DFT results

RPBE//r2SCAN+rVV10 run on Ge(001) 2×1 surface without co-adsorbates, reaction SnH2* → SnH* + H* (decomposition of an adsorbed fragment; the group's H moves to a surface Ge atom that is two bonds from its site) bridging the two atoms of one dimer (Ge and Ge), periodic surface cell, 2.56 nm² (remark: r2SCAN+rVV10 missed its lab check on barriers) finished: activation energy barrier (Ea) = 0.42 eV, energy barrier of the reverse step = 1.31 eV